Computed values

| Compound | Symmetry | Case | Theory | Remark | Result |
|---|---|---|---|---|---|
| Sn2SiGe3N8 | Pm, #6 | - | DFT-PBEsol | doubtful | harmonic mean of the directional hole effective masses 2.479 m_e |
| Sn6SiGeO16 | Pmmm, #47 | - | DFT (LDA) | - | harmonic mean of the directional hole effective masses 1.377 m_e; ΔH_mix relative to Sn3GeO8 (Immm) and Sn3SiO8 (Immm) 2.405 meV per atom |
| Ba2ZrTiO6 | P4mm, #99 | - | DFT-r2SCAN | doubtful | harmonic mean of the directional hole effective masses 1.283 m_e |
| rhombohedral SbI3 | R-3 | sheet, 3 layers | r2SCAN+rVV10 | - | harmonic mean of the directional hole effective masses 4.219 m_e |
| Zn3CdO4 | P-43m, #215 | - | vdW-DF | - | harmonic mean of the directional hole effective masses 0.341 m_e; highest phonon frequency at q = 0 for the cell used in the calculation 489.6 cm-1; ΔH_mix relative to ZnO (F-43m) and CdO (F-43m) 25.25 meV per atom |
| SnSiGeO6 | P1, #1 | - | DFT-PBEsol | doubtful | harmonic mean of the directional hole effective masses 3.876 m_e |
| HfZrSiGeO8 | I-4m2, #119 | - | DFT-PBE | - | harmonic mean of the directional hole effective masses 2.817 m_e; highest phonon frequency at q = 0 for the cell used in the calculation 937.9 cm-1; ΔH_mix relative to HfZrSi2O8 (I-4m2) and HfZrGe2O8 (I-4m2) 6.919 meV per atom |
| Cd4S2SeTe | Pm, #6 | - | DFT-r2SCAN | - | harmonic mean of the directional hole effective masses 0.297 m_e |
| YScInN3 | I4mm, #107 | - | DFT-PBE | - | harmonic mean of the directional hole effective masses 0.379 m_e; Hill-averaged shear modulus GH 103.3 GPa; Young's modulus (Voigt–Reuss–Hill average) 257.1 GPa; second-order elastic constant C11 330.8 GPa; second-order elastic constant C12 66.55 GPa |
| In2SeS | R3m, #160 | freestanding sheet, 3L | DFT (LDA) | doubtful | harmonic mean of the directional hole effective masses 1.861 m_e |
| SiGeCO6 | P2 | - | DFT-r2SCAN | doubtful | harmonic mean of the directional hole effective masses 1.701 m_e |
| In4TeSeS2 | Cm, #8 | - | r2SCAN+D3(BJ) | - | harmonic mean of the directional hole effective masses 0.312 m_e |
| MoW3Se6Te2 | - | sheet | DFT-r2SCAN | - | harmonic mean of the directional hole effective masses 0.480 m_e; ΔE_mix vs. isostructural 2D W2Se3Te and 2D Mo2Se3Te -2.475 meV per atom |
| Ga3AlN2P2 | Cm | - | DFT-PBEsol | doubtful: the gap is so narrow that the bands may be inverted | harmonic mean of the directional hole effective masses 0.452 m_e |
| Li4C2SO5 | C2, #5 | - | DFT-PBE | doubtful | harmonic mean of the directional hole effective masses 2.507 m_e |
| GeHfN2O | Cm, #8 | - | DFT-PBEsol | doubtful | harmonic mean of the directional hole effective masses 1.418 m_e |
| LaY2Al3O9 | P-3m1 | - | WC | - | harmonic mean of the directional hole effective masses 0.803 m_e |
| Ca4SnPbO8 | P2/m | - | LDA (VWN) | doubtful | harmonic mean of the directional hole effective masses 2.482 m_e |
| Sn4SeS7 | P3m1, #156 | - | rVV10 | - | harmonic mean of the directional hole effective masses 0.718 m_e; Hill-averaged shear modulus GH 20.17 GPa; Young's modulus (Voigt–Reuss–Hill average) 50.98 GPa; highest phonon frequency at q = 0 for the cell used in the calculation 305.7 cm-1; ΔH_mix relative to SnS2 (P-3m1) and SnSe2 (P-3m1) 3.230 meV per atom; Poisson's ratio (Voigt–Reuss–Hill average) 0.264 |
| In4AlP2As3 | Cm, #8 | - | DFT-PBEsol | - | harmonic mean of the directional hole effective masses 0.072 m_e |
| CdCl2 | R-3m, #166 | freestanding sheet, 2L | DFT (LDA) | doubtful | harmonic mean of the directional hole effective masses 1.075 m_e |
| CsO | Immm | - | PBE+D3(BJ) | - | harmonic mean of the directional hole effective masses 1.686 m_e |
| HfGeSi4N8 | I-4 | - | GFN1-xTB (tight binding) | doubtful | harmonic mean of the directional hole effective masses 6.498 m_e |
| Cs3RbH4 | Pm-3m, #221 | - | SCAN | - | harmonic mean of the directional hole effective masses 0.664 m_e |